DFT results

HSE06 predicts that C interstitial near the interface of SiO2 on both c-plane faces of 4H-SiC (model no. 3) (1.5 Å into the 4H-SiC from interface 1, the Si face, (0001), of 4H-SiC against SiO2, bonded to 2 C + 1 Si at charge +2, bonded to 1 C + 3 Si at charge -2) (remark: one site in one model; the defect moves or rebonds away from this site; its depth differs with its charge) has a total spin magnetic moment (q = +1) of 1 Bohr magnetons, a nearest-neighbour distance of the C atom (C–Si), q = +1 of 1.857 angstrom, a net atomic charge on the C atom from IAO population analysis, charge state +1 of -1.07 e and a Hirshfeld spin population of the most spin-polarized atom, C, charge state +1 of 0.59 Bohr magnetons.